First-principles data

Compound & Symmetry & Method & Result & observed \\
\hline
ScZrMoAl3 & R-3m & GGA-PBEsol & volumetric mass density 4.92 g/cm3; DOS at the Fermi level 0.69 per eV per atom & - \\
HgNa2O2 & I4/mmm & r2SCAN+rVV10, averaged at 300 K & avg. m_h* 2.99 mₑ & - \\
indium selenobromide & Pmn21 & r2SCAN+rVV10 & hole effective mass in the heaviest direction 2.52 mₑ; vertical energy spacing from the valence band edge to the next band below 0.07 eV; minimum energy separation to the next conduction band for states near the CBM 0.62 eV; smallest separation ΔE_min to the next band for near-edge hole states 0.00 eV; avg. intralayer electron eff. mass 0.27 mₑ & - \\
α-lithium iodate & - & crystal optics for second-harmonic generation (r2SCAN's bands, shifted to HSE06's gap) & short-wavelength phase-matching limit of the SHG output 294 nm; birefringence at a wavelength of 1064 nm 0.115 & size of the birefringence = 0.15 (α, single crystal, approximate, no - ne) \\
iodine(I) bromide & Cmcm & r²SCAN & atomic volume 40.1 Å3/atom & - \\
AlBeOs2 & Fm-3m & LDA & TD-DFT optical penetration depth δ_p at λ = 30.4 nm 26.7 nm; TD-DFT optical penetration depth δ_p at λ = 58.4 nm 7.8 nm; R(30.4 nm) from TDDFT 0.99 %; R(58.4 nm) from TDDFT 28.7 % & - \\
BiCaI & P4/nmm & r2SCAN+rVV10 & formation energy per atom -1.21 eV atom⁻¹ & - \\
SrCdSn2O6 & R3 & r²SCAN & volumetric mass density 6.41 g/cm3; formation energy ΔE_cp relative to the most competing phases 31 meV atom⁻¹; cohesion energy 4.68 eV atom⁻¹ & - \\